Simulation summary

When the (11-20) surface plane of CsLuTe2 (R-3m, rhombohedral) (4.4 Å thin film) is calculated with r²SCAN, the surface energy is 0.25 J m⁻².
We ran GGA-PBEsol on Ti2Os3RuSi2 (Pn-3m, cubic) and found that its TiRu2Si–TiOs2Si mixing energy (Fm-3m endmembers as reference) is 0.672 meV/atom.
When the (101) surface plane of CrPt (P4/mmm, tetragonal) (6.5 Å thin film) is calculated with PBEsol+DMFT (remark: not the ground state), the largest local d moment surviving at long times in the paramagnet is 3.925 μB and the largest instantaneous d-electron local moment is 4.083 μB.
When Cd_i× in Na2CdBr4 (Cmmm, orthorhombic) (28-atom supercell) is calculated with r²SCAN, the largest displacement of a host atom is 0.116 angstrom.